Simulation summary

Q: What does r2SCAN+rVV10 give for yttrium-doped Hf0.5Zr0.5O2, antipolar orthorhombic phase (Pbca), 12.5% of cation sites doped, 3.12% of oxygen sites vacant as compensation (+2% biaxial strain relative to the polar phase's (111) plane, lowest-energy orientation for this phase, one Hf14Zr14Y4O62 SQS cell)?
A: The average Bader charge of Y is 2.25 e, the average Bader charge of Hf is 2.73 e, the average Bader charge of Zr is 2.68 e and the average Bader charge of O is -1.37 e.